Formula  Space group  Case  Theory  Ionization energy [eV]
As5 Ga6 P1(0 1 0) surface  Cm, #8  6.0 Å film  DFT-r2SCAN  5.34
calcium zirconium oxide CaZrO3  R3c, #161  (11-20) face, 11.3 Å film  WC  5.95
francium thallium chloride FrTlCl3  Fm-3m, #225  (1 1 0) face, 7.8 Å film  DFT-HSE06  7.05
Br1 H1 In1(0 1 0) surface  C2/m, #12  13.1 Å film  DFT (LDA)  5.67
LiCaAs  Pnma  (001) surface, 7.8 Å film  MS0  2.76
F4 Fr5 H1(1 0 0) surface  I4/m, #87  9.7 Å film  r²SCAN+D4+SOC  3.03
At3 Cs1 K2(10-10) surface  P-3m1, #164  18.1 Å film  DFT-PBEsol  4.45
Cs2Al2P2S  C2/m  (010) surface, 7.9 Å film  DFT-HSE06  4.31